Crystal	System	Functional	Remark	Result
Pca2₁ ZrO2	(111) film at -2% biaxial strain	r²SCAN	not checked against measurements	mean static dielectric constant at fixed strain 24.5; through-thickness static dielectric constant at fixed strain 25.9; one third of the trace of the optical dielectric tensor 5.05; static dielectric constant along the long a axis at fixed strain 20.8; b-axis static k value at fixed strain 25.9; static dielectric constant parallel to the polarization axis c at constant strain 26.8
monoclinic (P21/c) HfO2 with Zr on 25% of the cation sites, with the dopants filling adjacent cation planes in turn, normal to the polar phase's c axis	stress-free, Hf24Zr8O64 cell	HSE	-	mean static dielectric constant at fixed strain 17.5; lowest principal clamped static permittivity ε^S 14.7; second-largest principal static permittivity at constant strain 18.0; highest principal static relative permittivity at constant strain 19.8
polar orthorhombic ZrO2 (space group 29) with cation-site La at 6.25% and compensating O vacancies on 1.56% of the O sublattice	(001) film at +2% biaxial strain, one quasi-random Zr30La2O63 cell	r²SCAN	not checked against measurements	mean static dielectric constant at fixed strain 30.1; through-thickness static dielectric constant at fixed strain 32.4; one third of the trace of the optical dielectric tensor 4.95; static dielectric constant along the long a axis at fixed strain 23.8; b-axis static k value at fixed strain 34.1; static dielectric constant parallel to the polarization axis c at constant strain 32.4
polar orthorhombic (Pca21) ZrO2 with Mg on 3.12% of the cation sites and Nb on 6.25% of the cation sites	stress-free, one quasi-random Zr29Nb2MgO64 cell	r²SCAN	-	mean static dielectric constant at fixed strain 26.8; static dielectric constant along the long a axis at fixed strain 22.4; b-axis static k value at fixed strain 29.3; static dielectric constant parallel to the polarization axis c at constant strain 28.9
rutile TiO2 with 1 Zr for Ti in 8 formula units	(001) film at -2% biaxial strain, space group C2, the ideal rutile cell's axes a ≤ b, single domain at 0 K and fixed strain	DFT-LDA	the same calculation in r2SCAN+rVV10 missed its lab check; functionals disagree on whether it's polar; the cell is polar, so this may be a frozen ferroelectric's response; undoped rutile TiO2 comes out much too soft	average total (electronic + ionic) dielectric constant 187; static dielectric constant εs normal to the film plane 221; static dielectric constant ε0 in the a direction 170; zero-frequency dielectric constant for E ∥ b 170; c-axis static κ 221
Ruddlesden-Popper-type Sr3Ti2O7	(001) film at +2% biaxial strain, space group Cmc21, the ideal Ruddlesden-Popper cell's axes a ≤ b, single domain at 0 K and fixed strain	DFT-LDA	the same calculation in r2SCAN+rVV10 missed its lab check; functionals give different space groups; the cell is polar, so this may be a frozen ferroelectric's response	average total (electronic + ionic) dielectric constant 103; static dielectric constant εs normal to the film plane 22.9; static dielectric constant ε0 in the a direction 143; zero-frequency dielectric constant for E ∥ b 143; c-axis static κ 22.9
N-doped monoclinic ZrO2 (P21/c) with N on 3.12% of anion sites and charge-compensating vacancies on 1.56% of O sites	stress-free, Zr32O61N2 cell	DFT-LDA	-	mean static dielectric constant at fixed strain 19.5; lowest principal clamped static permittivity ε^S 16.4; second-largest principal static permittivity at constant strain 20.4; highest principal static relative permittivity at constant strain 21.6
Y,Ti-codoped t-Hf0.5Zr0.5O2 (P42/nmc) with 6.25% Y and 3.12% Ti on the cation sublattice and 1.56% of O sites vacant for charge compensation	stress-free, one quasi-random Zr15Hf14Y2TiO63 cell	r²SCAN	the same calculation in r2SCAN+rVV10 missed its lab check	mean static dielectric constant at fixed strain 44.6; lowest principal clamped static permittivity ε^S 20.9; second-largest principal static permittivity at constant strain 53.0; highest principal static relative permittivity at constant strain 59.8
polar orthorhombic Hf0.5Zr0.5O2 (space group 29) with cation-site La at 6.25% and compensating O vacancies on 1.56% of the O sublattice	(001) film at 0% biaxial strain, one quasi-random Hf15Zr15La2O63 cell	DFT-LDA	not checked against measurements	mean static dielectric constant at fixed strain 23.7; through-thickness static dielectric constant at fixed strain 25.0; one third of the trace of the optical dielectric tensor 5.29; static dielectric constant along the long a axis at fixed strain 20.9; b-axis static k value at fixed strain 25.1; static dielectric constant parallel to the polarization axis c at constant strain 25.0
polar orthorhombic ZrO2 (space group 29) with cation-site Y at 6.25% and compensating O vacancies on 1.56% of the O sublattice	(001) film at -3% biaxial strain, one quasi-random Zr30Y2O63 cell	GGA-PBEsol	not checked against measurements	mean static dielectric constant at fixed strain 25.0; through-thickness static dielectric constant at fixed strain 29.5; one third of the trace of the optical dielectric tensor 5.44; static dielectric constant along the long a axis at fixed strain 20.4; b-axis static k value at fixed strain 24.9; static dielectric constant parallel to the polarization axis c at constant strain 29.5
monoclinic (P21/c) Hf0.5Zr0.5O2 with Sn on 6.25% of the cation sites	clamped to the polar phase's (001) plane at 0% biaxial strain, in its own lowest orientation, one quasi-random Hf15Zr15Sn2O64 cell	DFT-LDA	not checked against measurements	mean static dielectric constant at fixed strain 18.3; clamped out-of-plane static dielectric constant with the long axis normal to the film and the 2-fold axis in-plane 15.2; one third of the trace of the optical dielectric tensor 5.16; lowest principal clamped static permittivity ε^S 15.0; second-largest principal static permittivity at constant strain 19.4; highest principal static relative permittivity at constant strain 20.5
Ce-doped t-HfO2 (P42/nmc, 6.25% Ce on cation sites)	clamped to the polar phase's (111) plane at +1% biaxial strain, in its own lowest orientation, one quasi-random Hf30Ce2O64 cell	DFT-LDA	the same calculation in r2SCAN+rVV10 missed its lab check; the tetragonal cell is distorted, and is tetragonal only on average	mean static dielectric constant at fixed strain 47.7; clamped out-of-plane static dielectric constant, with the fourfold axis tilted about 55° from the normal 53.0; lowest principal clamped static permittivity ε^S 19.8; second-largest principal static permittivity at constant strain 47.1; highest principal static relative permittivity at constant strain 76.3
polar orthorhombic Hf0.5Zr0.5O2 (space group 29) with cation-site Y at 6.25% and compensating O vacancies on 1.56% of the O sublattice	(111) film at -3% biaxial strain, one quasi-random Hf15Zr15Y2O63 cell	r²SCAN	not checked against measurements	mean static dielectric constant at fixed strain 23.4; through-thickness static dielectric constant at fixed strain 24.3; one third of the trace of the optical dielectric tensor 4.81; static dielectric constant along the long a axis at fixed strain 19.4; b-axis static k value at fixed strain 23.6; static dielectric constant parallel to the polarization axis c at constant strain 27.2
Ce-doped t-Hf0.5Zr0.5O2 (P42/nmc, 6.25% Ce on cation sites)	stress-free, one quasi-random Hf15Zr15Ce2O64 cell	GGA-PBEsol	the same calculation in r2SCAN+rVV10 missed its lab check; functionals disagree widely	mean static dielectric constant at fixed strain 60.6; lowest principal clamped static permittivity ε^S 20.6; second-largest principal static permittivity at constant strain 76.7; highest principal static relative permittivity at constant strain 84.4
anatase-structured TiO2–GeO2 ordered as a (001) superlattice	1 and 1 cation planes in turn, stress-free, space group I-4m2, the ideal anatase cell's axes a ≤ b, single domain at 0 K and fixed strain	DFT-LDA	the same calculation in r2SCAN+rVV10 missed its lab check	average total (electronic + ionic) dielectric constant 16.2; static dielectric constant perpendicular to the layers 12.7; static dielectric constant ε0 in the a direction 17.9; zero-frequency dielectric constant for E ∥ b 17.9; c-axis static κ 12.7
TiO2 in the anatase structure with Ti-site substitution of 1 Si per 16 f.u.	stress-free, space group P-4m2, the ideal anatase cell's axes a ≤ b, single domain at 0 K and fixed strain	GGA-PBEsol	the same calculation in r2SCAN+rVV10 missed its lab check	average total (electronic + ionic) dielectric constant 44.8; static dielectric constant ε0 in the a direction 53.7; zero-frequency dielectric constant for E ∥ b 53.7; c-axis static κ 27.2